Calculated properties

Compound; Space group; Theory; Remark; Result
PbHgBr2I2; #12; MACE-MPA-0+D3(BJ) (machine-learned potential); -; min. optical phonon freq. at Γ (imag. as negative) 19.82 cm⁻¹
ZnPSe2S; #2; PBEsol+D3(BJ); -; heat of formation -0.3 eV atom⁻¹
HfMnFe6Al4; C2/m; rMS-RPBEl; doubtful: it includes the strain energy of another functional's geometry; heat of formation -0.2 eV atom⁻¹
In2Ga2AlAs5; I-4m2; HSE; -; "computed minimum direct band gap 1.092 eV; harmonic average of the effective mass of holes over crystal directions 0.140 m_0"